crystal; space group; case; functional; result
CaY2Te4; R-3m, #166; element: Te; r²SCAN+rVV10; surface tellurium vacancy formation energy 3.70 eV
Li6Zn4Si3O13; P63, #173; -; HSE06; formation enthalpy -2.3 eV/atom
Li2RhSb; F-43m, #216; -; r²SCAN+rVV10; average volume per atom 15 Å^3/atom
Ta8Nb4N11; R-3m, #166; -; r2SCAN; formation enthalpy -1.3 eV/atom
TbPt3H; R3m, #160; -; r2SCAN; incompressibility 181 GPa
corundum-type Mg4Ta2O9; P-3c1; wavelength: 653; HSE06 with independent particles, at 653 nm; "index of refraction at λ = 653 nm (HSE06, if hν is below the direct bandgap) 1.89; optical birefringence at λ = 653 nm calculated from HSE06 bands (provided ħω is below the direct bandgap) 0.054"
Na2SrTeI2; Ibam; -; r²SCAN+rVV10; "electron DOS mass 1.37 m₀; valence-band DOS effective mass 2.84 m₀; smallest splitting between the lowest and next conduction bands near the conduction band minimum 0.06 eV; effective electron mass m_n* in the direction of lowest mass 0.37 m₀; heaviest principal electron mass 3.14 m₀; energy of the lowest opposite-spin conduction state above the conduction band minimum 0.00 eV"
Er3RhB4; P-6m2; -; r2SCAN; "shear modulus μ 97 GPa; Young's modulus (Y) 238 GPa"
NaLi2AlS3; Pnma; -; HSE06+D3; "computed smallest direct band-gap energy E_g,dir 5.00 eV; crystal density 1.97 g/cm3; decomposition energy ΔE_d (compound minus competing phases) 93 meV/atom"
BaLa12Sn2MoO24; P-1, #2; -; r2SCAN; average volume per atom 17 Å^3/atom
BaIn2Se4; Pnma, #62; -; r²SCAN+rVV10; average volume per atom 27 Å^3/atom
MoB; I41/amd, #141; (112) face; r2SCAN; surface energy γ 2.7 J/m^2